DFT results

Crystal; System; Functional; Result
m-zirconia; Cr at the Zr position (Cr_Zr), charge state -2, total spin 2, approximate point group C1; HSE06; "total chromium spin population 3.71 electrons; total oxygen spin population 0.23 electrons; total zirconium spin population 0.05 electrons"
periclase (magnesium oxide); Cr at the Mg position (Cr_Mg), +1 charge state, total spin 3/2, nearly octahedral (O_h) symmetry; HSE06; "total chromium spin population 2.85 electrons; total magnesium spin population 0.01 electrons; total oxygen spin population 0.14 electrons"